Computed values

Compound & Space group & System & Theory & Electron affinity [eV] \\
\hline
SnSi2 & P-3m1 & (11-20) surface, 8.3 Å film, hydrogen-capped & HSE06 & 3.27 \\
rhombohedral In$_{2}$PAs (11-20) & No. 160 & 6.3 Å thick film & PBEsol+D3 & 4.48 \\